compound	case	theory	S² expectation value at an internuclear distance of 0.25 Å	S² expectation value at an internuclear distance of 0.3 Å	S² expectation value at an internuclear distance of 0.35 Å	S² expectation value at an internuclear distance of 0.4 Å	S² expectation value at an internuclear distance of 0.45 Å	S² expectation value at an internuclear distance of 0.5 Å
free pair of neutral scandium and iodine atoms	lowest electronic state found, spin-unrestricted	scalar-relativistic r2SCAN	2.01	1.01	0.42	2.01	0.60	0.00